Simulation summary

Task: estimate the r2SCAN+rVV10//rev-vdW-DF2 result for the surface step Rh(CH$_2$CHCH$_2$)(CO)(ads) → Rh(CO)(ads) + CH$_2$CHCH$_2$(ads) on Al/Rh-terminated RhAl(110) with a preadsorbed AlCl coverage of 4.9 nm⁻² (periodic surface cell of 1.01 square nanometres) (remark: the same calculation in rev-vdW-DF2 missed its lab check on clean surfaces' barriers; an adsorbed state may be short-lived).
Answer: energy barrier for the surface reaction from the adsorbed initial state 0.54 eV

Q: What does rev-vdW-DF2 give for the elementary step HCOOH* → HCOO* + H* on Ru(10$\bar{1}$5) precovered with 1.8 cyclopentadienyl groups per nm² (periodic surface cell of 1.69 square nanometres) (remark: this method missed its lab check on clean surfaces' barriers)?
A: The energy barrier for the surface reaction from the adsorbed initial state is 0.32 eV and the E$_a$ of the reverse step, with the products adsorbed apart as the reference is 1.86 eV.

Q: What does optB88-vdW//rev-vdW-DF2 give for the reaction Ir(EtCp)(chd)* → Ir(EtCp)* + chd* on Ir(111) precovered with 3.7 NH per nm² (1.61 nm² cell, chd: 1,3-cyclohexadiene) (remark: the same calculation in rev-vdW-DF2 missed its lab check on clean surfaces' barriers; the layer has a lower arrangement that the search missed; the search may have missed a lower arrangement of the layer; DFT didn't follow the whole path)?
A: The energy barrier for the surface reaction from the adsorbed initial state is 1.50 eV and the transition-state energy relative to the gas-phase reactant is 0.35 eV.

Task: estimate the RPBE//rev-vdW-DF2 result for the reaction Al(CH3)3Cl* → Al(CH3)3* + Cl* on Al-terminated θ-CuAl2(001).
Answer: energy barrier for the surface reaction from the adsorbed initial state 0.65 eV

Task: estimate the rev-vdW-DF2 result for the reaction AlH(CH3)Cl* → AlHCl* + CH3* on Al-terminated Ni2Al3(10-11) (remark: this method missed its lab check).
Answer: energy barrier for the surface reaction from the adsorbed initial state 0.85 eV and transition-state energy relative to the gas-phase reactant -1.44 eV

Q: What does optB88-vdW//rev-vdW-DF2 give for the reaction Ti(CH$_2$)(CH$_3$)* → Ti(CH$_3$)* + CH$_2$* on Si/Ti-terminated C54-TiSi$_2$(131) (axes a < b < c) (remark: the same calculation in rev-vdW-DF2 missed its lab check; the saddle has no imaginary mode on a rigid slab)?
A: The energy barrier for the surface reaction from the adsorbed initial state is 0.61 eV.

Task: estimate the optB88-vdW//rev-vdW-DF2 result for CH$_3$C(CH)CH$_3$* → CH$_3$C(C)CH$_3$* + H* on Al/Ru-terminated RuAl(110) (remark: the same calculation in rev-vdW-DF2 missed its lab check).
Answer: energy barrier for the surface reaction from the adsorbed initial state 0.32 eV

Q: What does optB88-vdW//rev-vdW-DF2 give for the reaction RhCp(CO)2* → Rh(CO)2* + (Cp)* on Rh(211) precovered with 7.3 CO per nm² (periodic surface cell of 1.78 square nanometres) (remark: the same calculation in rev-vdW-DF2 missed its lab check on clean surfaces' barriers; the barrier may be too high, as the path starts above the reactants' lowest state)?
A: The energy barrier for the surface reaction from the adsorbed initial state is 0.85 eV and the transition-state energy relative to the gas-phase reactant is -2.56 eV.